- CsNa4Cl5 in Pmmn: r2SCAN+rVV10 computed minimum direct energy gap 5.20 eV